Calculations on the second intermediate in the aqueous cleavage of the Si-Ge bond of SiH(GeH3)2-GeH3 (a cluster model of SiGe) by F⁻ with NH4⁺ (3 further explicit waters, etchant at 1 mol/L, its parts already together, associative path; at this point: with the bond broken and a new group on the center) with B3LYP-D4/C-PCM yield a Si–Ge_LG distance (LG: leaving group) of 3.556 Å, an internuclear separation R(Si–F) of the new bond of 1.698 Å and a ∠(new ligand–central atom–leaving group) of 163 deg. With B3LYP-D4/C-PCM, we obtain for the hydrolysis TS of the Si-Ge bond in the SiGe cluster model Si(GeH3)(OH)2-GeH3, solvated in water (no further explicit waters, etchant at 1 mol/L, direct path with no adduct; at this point: Si-O forms, Si-Ge breaks and H transfer) a Si–Ge_LG distance (LG: leaving group) of 3.174 Å, a modulus of the imaginary frequency ω_i of 144 1/cm, an internuclear distance of the nascent Si–O bond of 1.810 Å and an attack angle relative to the bond to the leaving group of 75 deg. With B3LYP-D4/C-PCM, we obtain for intermediate II of the aqueous-phase, NH3-assisted hydrolysis of Si–Ge in SiH(OH)2–GeH3 (SiGe cluster) (3 further explicit waters, etchant at 1 mol/L, associative path; at this point: with the bond broken and a new group on the center) a Si–Ge_LG distance (LG: leaving group) of 5.269 Å. With B3LYP-D4/C-PCM, we obtain for the second transition state for Si–Ge bond cleavage by aqueous F⁻ in the SiGe cluster model Si(OH)2F-GeH3 (3 further explicit waters, etchant at 1 mol/L, associative path; at this point: Si-Ge breaks) a Si–Ge_LG distance (LG: leaving group) of 3.156 Å and a modulus of the imaginary frequency ω_i of 118 1/cm.